DFT results

r²SCAN+U gives trigonal manganese pyroantimonate a number of electrons in occupied 3d states per Mn atom of 5.1, an occupied Mn 3d band center relative to the valence band maximum of -2.96 eV, a number of electrons in occupied 5s states per Sb atom of 0.6, an occupied Sb 5s band center relative to the valence band maximum of -9.66 eV, a number of electrons in occupied 5p states per Sb atom of 1.1 and an occupied Sb 5p band center relative to the valence band maximum of -6.29 eV.

r2SCAN gives Ti5Si2C3 MAX phase a bulk resistivity times mean free path along the axis where the product is largest of 45.3 ×10⁻¹⁶ Ω m².

r2SCAN gives Sc8RhPt2 (C2/m) a shortest Sc–Pt distance of 2.66 angstrom and a shortest Sc–Rh distance of 2.74 angstrom.

r2SCAN gives YMn4P2 (P42/mnm) (remark: metallic, and in good metals electrons carry most of the heat) a K/G of 1.12, a longitudinal acoustic velocity of 5.64 km/s, a transverse speed of sound of 3.60 km/s, a Debye-averaged speed of sound of 3.96 km/s, a Debye temperature (ΘD) of 483 K and a minimum lattice thermal conductivity of 1.2 W m⁻¹ K⁻¹.

r2SCAN gives TaCo4Pd (F-43m) a density of states at the Fermi energy of 1.08 per eV per atom.

r²SCAN+rVV10 predicts that AgInTeSe (I212121) has a conduction-band effective mass of 0.07 m_e.

r2SCAN predicts that CrNi15Zn4 (P4/mmm) has a density of states at the Fermi energy of 0.67 per eV per atom.

r²SCAN+rVV10 gives MnPdSb6 (C2/m) a magnitude of e²qQ/h at the Pd site of 16.3 MHz and a highest ν_NQR(Pd) of 4.86 MHz.

r²SCAN+rVV10 shifted to the HSE06 gap predicts that Cs3AlAs2 (P21/c) has a calculated optical absorption onset relative to Eg of 0.34 eV, an E_onset (direct absorption, α = 10/μm) of 2.51 eV, a direct optical absorption coefficient α at λ = 589 nm of 2.1 per μm and a η_max of an ideal 0.5 μm thick solar cell (direct transitions only) of 21.2 %.

r²SCAN+rVV10 predicts that YAuS2 (P63/mmc) has a volume of 26.3 Å³/atom.

r2SCAN gives GdCd2 (P6/mmm) a logarithmic volume derivative of the magnetic moment of 0.07 and a hydrostatic bulk modulus of 54.6 GPa.

r2SCAN gives TiCuZn (P-62m) a bare intraband plasma frequency ħω_p of 2.83 eV, a smallest principal value of unscreened ħω_p of 1.80 eV, an energy of the lowest-lying plasmon of 14.71 eV, a plasmonic figure of merit −ε′/ε″ at 633 nm of 0.17, an absorptance averaged over the solar spectrum in the opaque limit of 40 % and a VLT (10 nm film) of 22 %.